DFT results

HSE06 predicts that monoclinic Li2WO6Te (space group P2_1/c) has a formation energy of -1.88 eV per atom.